DFT results

[r²SCAN] NiTi₂O₅ [Cmcm]: volume = 11.2 Å³ per atom